DFT results

[PET-MAD-S 1.6 (machine-learned potential)] Al₆Ga₃ZrHf₂ (space group Fmmm), +0.8% biaxial strain in the (001) plane: energy relative to the unstrained cell = 1.932 meV/atom, mean in-plane stress, positive in tension = 2.203 GPa
[DFT-r2SCAN] BaCaBeSb2 (space group Cmc21), +1.6% biaxial strain in the (100) plane, other dimensions held: energy relative to the unstrained cell = 4.205 meV/atom, mean in-plane stress, positive in tension = 1.347 GPa
[PET-OMAD-S (machine-learned potential)] ordered Ge₀.₂₅Si₀.₇₅ (space group R3̄), +1% uniaxial strain along [0001], other dimensions held: energy relative to the unstrained cell = 0.697 meV/atom, uniaxial stress, positive in tension = 1.213 GPa
[MACE-MPA-0+D3(BJ) (machine-learned potential)] IrCdRbBr₄Cl₂ (space group C2), +3.6% biaxial strain in the (100) plane, other dimensions held: energy relative to the unstrained cell = 7.731 meV/atom, mean in-plane stress, positive in tension = 0.972 GPa
[SevenNet-l3i5 (machine-learned potential)] Pd₂Ta (space group Immm), -2.25% biaxial strain in the (100) plane: energy relative to the unstrained cell = 9.402 meV/atom, mean in-plane stress, positive in tension = -4.041 GPa
[DFT-PBEsol] GaB₂P₃ (space group P3m1), -1.6% biaxial strain in the (0001) plane: energy relative to the unstrained cell = 5.263 meV/atom
[PET-OMat-S (machine-learned potential)] Ca2AuBi (space group Fm-3m), -0.75% biaxial strain in the (001) plane: energy relative to the unstrained cell = 0.916 meV/atom, mean in-plane stress, positive in tension = -0.700 GPa
[DFT (LDA)] wurtz-kesterite ZnAg₂SiS₄, +3% biaxial strain in the (010) plane, other dimensions held: energy relative to the unstrained cell = 19.04 meV/atom, mean in-plane stress, positive in tension = 4.818 GPa
[DFT-r2SCAN] CuAgSb (space group F4̄3m), -4.5% biaxial strain in the (001) plane (remark: doubtful): energy relative to the unstrained cell = 22.86 meV/atom
[PET-OMat-S (machine-learned potential)] HgCd₄S₄Te (space group Imm2), +2% biaxial strain in the (001) plane, other dimensions held: energy relative to the unstrained cell = 6.898 meV/atom, mean in-plane stress, positive in tension = 1.881 GPa
[SG4] Fr2WOCl5 (space group I4mm), +3% biaxial strain in the (001) plane, other dimensions held: energy relative to the unstrained cell = 2.460 meV/atom, mean in-plane stress, positive in tension = 0.440 GPa
[r²SCAN+rVV10] Sn2Ge2SSe3 (space group R3m), +1.5% uniaxial strain along [11-20]: energy relative to the unstrained cell = 0.962 meV/atom, uniaxial stress, positive in tension = 0.868 GPa